DFT results

AM05 predicts that Ba2 In1 O4 [I4/mmm] has an average volume per atom of 17 A^3/atom.
r2SCAN+D3(BJ) gives Lu2 O7 Ta1 Y1 [Cmcm] a mean electronic dielectric constant ε_∞ of 4.329 and a direction-averaged n(0) of 2.080.
GLLB-SC gives Hf1 Se4 Sr2 [I4/mmm] a directional harmonic mean hole mass ⟨1/m_h*⟩⁻¹ of 0.747 mₑ.
Experimentally, C1 Si1 (α, P63mc) has a density of 3.18 g/cm³ (single crystal, whisker). r²SCAN predicts that C1 Si1 [Imm2] has a unit-cell parameter a of 3.068 Å, a unit-cell parameter b of 5.636 Å, a c-axis length of 5.221 Å, a mass density of 2.950 g/cm3, an average distance from each atom to its closest neighbor of 1.753 Å and a smallest first-neighbour distance of silicon of 1.879 Å.
HSE06 gives Sb1 Te5 [P2/m] a min. optical phonon freq. at Γ (imag. as negative) of -60.32 cm⁻¹.
N12-SX gives Hg2InAlI4 [P1] (+2.25% biaxial strain in the (001) plane) a calculated direct gap E_g,dir of 2.305 eV.
Experimentally, Pt3 Si1 (phase not stated) has a formation enthalpy of -211 kJ/mol (298 K). HSE06 gives Pt3 Si1 [I4/mcm] a formation energy of -0.6 eV/atom.
r²SCAN predicts that C4 Ge1 Si3 Sn2 [R3m] (at p = 6 GPa) has an average volume per atom of 14 A^3/atom.
r²SCAN gives BaSr2Bi2 [P-3m1] (remark: without LO-TO splitting) a highest phonon wavenumber at q = 0 (without LO–TO splitting) of 122 cm⁻¹.
Experimentally, ZrSiO4 (phase not stated) has a formation enthalpy of -2034.7 kJ/mol (298 K). r²SCAN predicts that ZrSiO4 [I-4m2] has a formation energy of -3.2 eV/atom.
MS1 predicts that As3 B3 Bi1 Ga1 [P3m1] (remark: doubtful: the gap is so narrow that the bands may be inverted) has a directional harmonic mean hole mass ⟨1/m_h*⟩⁻¹ of 0.211 mₑ.
LDA predicts that Si6 Ta1 V2 [C222] (lattice parameters set to TaNb2Si6 values) has a calculated energy gap of 0.0 eV.
r²SCAN gives Mo2Co2PtNi [P4/mmm] a min. optical phonon freq. at Γ (imag. as negative) of 81.63 cm⁻¹.
r²SCAN predicts that Cd2 Ni3 W1 [P4/mmm] has a density of electronic states g(E) within roughly 0.2 eV on either side of the Fermi level of 0.560 states/eV per atom.
LDA gives Al6 As5 Sb1 [C222] (at p = 3 GPa) a calculated direct gap E_g,dir of 1.072 eV.
SevenNet-0 (machine-learned potential) predicts that Hf1 Sc2 Se4 [Cmmm] (lattice parameters set to Sc2HfS4 values) (remark: without LO-TO splitting) has a highest phonon wavenumber at q = 0 (without LO–TO splitting) of 275 cm⁻¹.